When Pd3Te2 (Cmcm) is calculated with r²SCAN, the cell volume per atom is 19.8 Å³ per atom. We ran the study of a defect (r2SCAN+rVV10, against HSE06's band edges, with one trapped carrier's self-interaction removed) on a substitutional Na impurity at the Cd site in thallium cadmium chloride (Pnma) and found that its defect formation energy for a midgap Fermi level, minimized over the allowed atomic chemical potentials is -0.48 eV.